Calculated properties

F4TiZr (Pm, monoclinic) by DFT-LDA (remark: doubtful: it includes the strain energy of another functional's geometry) => energy of mixing from TiF2 and ZrF2 in the R3m structure 13.98 meV/atom
AgBa2Cu3O4 (C2/m, monoclinic) by DFT (PBEsol) => electron effective mass 0.36 electron masses
AsBe2P7 (P1, triclinic) by r2SCAN meta-GGA (remark: without LO-TO splitting) => highest zone-center phonon 579 cm⁻¹
S5Se3Ti4 (Pm, monoclinic) by r2SCAN+rVV10 => formation energy -1.5 eV per atom
Br4F4KRb3 (Amm2, orthorhombic) by optB88-vdW => formation energy -2.2 eV per atom
BeCu2GeSe4 (I-42m) by r2SCAN meta-GGA => volume 20 Å³ per atom
SnCoGe (F-43m) by HSE12s => calculated band gap 0.0 eV
rutile IrO2, [100] axis strained by +2%, remaining dimensions unchanged by WC => density of states within about 0.2 eV of the Fermi level 0.501 states/eV per atom
EuNiGe3 (I4mm) by SevenNet-l3i5 (machine-learned potential) (remark: without LO-TO splitting) => highest zone-center phonon 257 cm⁻¹
Au3RhV4 (I4/mmm, tetragonal) by AM05 => calculated band gap 0.0 eV
Co2Ge2Sr (I4/mmm, tetragonal) by PBEsol+SOC => density of states within about 0.2 eV of the Fermi level 0.482 states/eV per atom
CdSe3Zn2 (P3m1, trigonal), 4.5 GPa by HSE06 hybrid DFT => lowest optical phonon at the zone centre (negative if imaginary) 33.07 cm⁻¹
Ca5Mg (P4/mmm) by DFT (PBEsol) => formation energy 0.0 eV per atom
Be2LiNaP2 (P-3m1, trigonal) by DFT (PBEsol) => calculated smallest direct gap 1.978 eV
Ba2CdGa2O6 (C2/m, monoclinic) by r2SCAN meta-GGA (remark: doubtful) => hole mass (harmonic mean over directions) 1.305 m_e
Cd2CuInS4 (I-42m, tetragonal) by vdW-DF => volume 26 Å³ per atom